First-principles data

Hf₃Fe₂Cu in P4/mmm, (110) surface, 4.4 Å slab by HSE06 (remark: doubtful: it includes the strain energy of another functional's geometry) => specific surface energy 2.17 J m⁻²
T′-lanthanum cuprate in I4/mmm, Rh_{Cu}, 1-in-5 replacement by HSE06 (remark: doubtful: it includes the strain energy of another functional's geometry) => substitutional energy -1.43 eV
La8PdSn2 in C2/m, (001) surface, 6.4 Å film by r2SCAN => electron work function 2.97 eV
Sc₂Ag₂Al in Cmmm, (110) surface, 12.6 Å slab by vdW-DF3-opt1 (remark: doubtful: it includes the strain energy of another functional's geometry) => specific surface energy 1.63 J m⁻²
Cs₂Ti₂TeSe₃ in P1 by SevenNet-0 (machine-learned potential) => G_Hill 4.89 GPa, isotropic Young's modulus in the Voigt–Reuss–Hill (VRH) scheme 12.94 GPa, highest Γ-point phonon frequency of the simulation cell 311.5 cm⁻¹, mixing energy relative to CsTiTe₂ and CsTiSe₂ in the C2/c structure 3.557 meV atom⁻¹, ν_VRH 0.323, vL (polycrystal) 2.199 km s⁻¹
palladium diselenide in Pa3̄ by HSEsol => density of electronic states g(E) within roughly 0.4 eV on either side of the Fermi level 0.436 states/eV per atom
Ta₃WMo₂ in P4/mmm, (110) surface, 4.5 Å slab by HSE06 (remark: doubtful: it includes the strain energy of another functional's geometry) => specific surface energy 3.12 J m⁻²
Cu₃Al₅ in C2/m, (100) surface, 13.9 Å slab by r2SCAN => electron work function 4.52 eV
ScAlN2 in Pmc21 by PBEsol => ΔEf -1.60 eV atom⁻¹
HfIrSn, (110)-cut slab, about 9 Å thick, with platinum in place of the outermost iridium by PBEsol => average distance from each atom to its closest neighbor 2.650 Å, height difference Δz between the highest and lowest atoms 7.004 Å, separation between a replacement atom and the closest atom in the rest of the thin film 2.629 Å
CoCuAl₂ in Fm3̄m, (110) surface, 4.1 Å slab by r2SCAN => electron work function 4.77 eV
Mo₃S₃SeTe₂ in Cm, nanosheet, 1L by vdW-DF3-opt1 (remark: doubtful: it includes the strain energy of another functional's geometry) => ΔEf -0.64 eV atom⁻¹
ScPt₃Al₂ in P6₃/mmc by r2SCAN+SOC (remark: doubtful: it includes the strain energy of another functional's geometry) => ΔEf -1.23 eV atom⁻¹
BaRa₃Te₄ in Pm3̄m by r2SCAN => transverse acoustic velocity vT in polycrystalline form 1.684 km s⁻¹, θD from the mean sound velocity 154.4 K
digallium triselenide in C2/m by HSE06+D3(BJ) => electron effective mass m* 0.17 m₀
La₂PdZn in P2₁/m, (110) surface, 10.6 Å slab by HSE06 (remark: doubtful: it includes the strain energy of another functional's geometry) => specific surface energy 1.00 J m⁻²
In₃SbSe₂ in I4/mmm, Seᵢ (q = 0), 30-site supercell, all Δμ = 0 relative to the elemental phases by SOGGA (remark: doubtful: it includes the strain energy of another functional's geometry) => ΔEf 0.99 eV
LaYMg₄Cd₂ in P4/mmm by HSE06 => average volume per atom 24.3 Å³/atom
VCrRuGa in F4̄3m, (110) surface, 8.4 Å slab by PBEsol (remark: doubtful) => specific surface energy 2.29 J m⁻²
RuW₃Ni₂Cu₂Al₈ in Fmmm by PBEsol => average volume per atom 13.5 Å³/atom
silver tetrathiophosphate in Pmn2₁, Ir_{P}, 1-in-4 replacement by HSE06 => substitutional energy 2.08 eV
CdHgS₂ in Pmc2₁, (010) surface, 21.5 Å slab by HSE06 => calculated Eg^dir 1.492 eV
Sn₃Se₃S in P2₁/m, nanosheet, 2 monolayers by HISS => ionization potential 5.19 eV
TiNb₂Ru₃ in P3̄m1, (101̄0) surface, 15.2 Å slab by r2SCAN (remark: doubtful: the cells may differ in a second way, such as a distortion that only some of them made, so their differences needn't come from the stated change) => electron work function 3.79 eV
Hf₂TiSe₆ in C2/m by rev-vdW-DF2 => ΔEf -1.27 eV atom⁻¹
caesium carbonate in P2₁/c, N_{O} (site 1 of 3), 1-in-12 replacement by MGGAC (remark: doubtful) => calculated largest eigenvalue gap in the neighborhood of the Fermi level 2.602 eV
Ti5Al11 in Pmm2 by r2SCAN => density of electronic states g(E) within roughly 0.4 eV on either side of the Fermi level 0.625 states/eV per atom
Ti₃VZnAlC₂ in Cm by MACE-MPA-0 (machine-learned potential) => average volume per atom 13.4 Å³/atom
InAlSe₃, As_{Se} (next to 3 Al) in a sheet, 8.33% As doping by HSE06 => calculated ε(lowest unoccupied) − ε(highest occupied) 0.000 eV
YGaN₂ in P3m1, (112̄0) surface, 3.5 Å slab by vdW-DF => ionization potential 3.56 eV
In₃Ga₂ScN₆ in Pmm2 by MACE-MPA-0 (machine-learned potential) => average volume per atom 14.3 Å³/atom
W₅As₄ in I4/m, (110) surface, 6.8 Å slab by rev-vdW-DF2 => calculated VBM–CBM gap 0.00 eV